LDA predicts that Cl6MgSr2 (C2/m) (remark: doubtful: it includes the strain energy of another functional's geometry) has a formation enthalpy of -2.5 eV atom⁻¹.

PET-OMat-S (machine-learned potential) predicts that NiRuSi3W (R3m) has a formation enthalpy of -0.1 eV atom⁻¹.

PBEsol predicts that GeSi4Sn (P3m1) has a formation enthalpy of 0.1 eV atom⁻¹.

rev-vdW-DF2 gives Se8SnTi2V (P3m1) a formation enthalpy of -0.8 eV atom⁻¹.

LAK predicts that CsIn2KO2 (Cm) (remark: doubtful: it includes the strain energy of another functional's geometry) has a formation enthalpy of -1.3 eV atom⁻¹.

r²SCAN predicts that SrCaAuN (Cmcm) has a formation enthalpy of -0.9 eV atom⁻¹.

RPA@r2SCAN predicts that tungsten disilicide (WSi2) (Cmcm) has a formation enthalpy of 0.0 eV atom⁻¹. As measured, WSi2 (tetragonal, I4/mmm) has a formation enthalpy of -91.5 kJ/mol, or -0.316 eV/atom.

LDA predicts that MgSe2TeZn2 (P3m1) (remark: doubtful: it includes the strain energy of another functional's geometry) has a formation enthalpy of -0.7 eV atom⁻¹.

HSE06 predicts that BaBiCsHg (F-43m) has a formation enthalpy of -0.6 eV atom⁻¹.

r2SCAN+D4 predicts that Al4As2GaSb3 (I-4m2) has a formation enthalpy of -0.3 eV atom⁻¹.

MACE-MPA-0 (machine-learned potential) predicts that Eu2H6Zn (P-3m1) has a formation enthalpy of -0.4 eV atom⁻¹.

r²SCAN predicts that Ni2ReRh5 (I4/mmm) has a formation enthalpy of 0.0 eV atom⁻¹.

SCAN gives MnFeB8 (P2/m) (remark: doubtful: it includes the strain energy of another functional's geometry) a formation enthalpy of -0.2 eV atom⁻¹.

HSE06 gives Au2Co2HfZn2Zr (P-4m2) (remark: doubtful: it includes the strain energy of another functional's geometry) a formation enthalpy of -0.4 eV atom⁻¹.

HSE06 predicts that Ba3Ti2O7 (Imm2) (remark: doubtful: it includes the strain energy of another functional's geometry) has a formation enthalpy of -3.2 eV atom⁻¹.

LDA predicts that V2FeCo (P4/mmm) (remark: doubtful: it includes the strain energy of another functional's geometry) has a formation enthalpy of -0.1 eV atom⁻¹.

rev-vdW-DF2 gives CdP2 (R3m) a formation enthalpy of 0.1 eV atom⁻¹.

r²SCAN gives Ge2LuNi2 (I4/mmm) a formation enthalpy of -0.7 eV atom⁻¹.

SCAN gives CdSeSnTe (P3m1) (remark: doubtful: it includes the strain energy of another functional's geometry) a formation enthalpy of -0.3 eV atom⁻¹.

SCAN predicts that Ag4NiPt5 (P4/mmm) has a formation enthalpy of 0.0 eV atom⁻¹.

optPBE-vdW gives YAu3As2 (C2/m) (remark: doubtful: it includes the strain energy of another functional's geometry) a formation enthalpy of -0.4 eV atom⁻¹.

PBEsol predicts that Hf6GeAs2 (P-62m) (P-62m order with 42% unlike pairs) has a formation enthalpy of -0.8 eV atom⁻¹.

PET-OMat-S (machine-learned potential) gives K2MgSe3SiTe (Cm) a formation enthalpy of -0.9 eV atom⁻¹.

r2SCAN+SOC predicts that Bi2CdMgNaRb (Pmm2) (remark: doubtful: it includes the strain energy of another functional's geometry) has a formation enthalpy of -0.4 eV atom⁻¹.

HSE06 predicts that tetragonal barium tungstate (started as C2/c) (remark: doubtful: it includes the strain energy of another functional's geometry) has a formation enthalpy of -2.7 eV atom⁻¹. Measurements on BaWO4 (I41/a) find a formation enthalpy of -407 kcal/mol (298 K).

r²SCAN predicts that C4H14Br2CoN2O6 (P2_1/c) has a formation enthalpy of -0.7 eV atom⁻¹.

r2SCAN+D3(BJ) gives KMg2BO3F2 (R32) (remark: doubtful: it includes the strain energy of another functional's geometry) a formation enthalpy of -3.0 eV atom⁻¹.

r²SCAN predicts that Na2HgMnCl6 (R3) (remark: doubtful: it includes the strain energy of another functional's geometry) has a formation enthalpy of -1.5 eV atom⁻¹.

PBEsol predicts that CrMnPt4Al2 (P4/mmm) (remark: not the ground state) has a formation enthalpy of -0.6 eV atom⁻¹.

r2SCAN+SOC predicts that Ag4Au5Bi (P3m1) (remark: doubtful: it includes the strain energy of another functional's geometry) has a formation enthalpy of 0.1 eV atom⁻¹.

PBEsol gives AgNbPd (I4mm) a formation enthalpy of 0.0 eV atom⁻¹.

PET-OMat-S (machine-learned potential) predicts that AlGaInN4Sc (Pm) has a formation enthalpy of -0.9 eV atom⁻¹.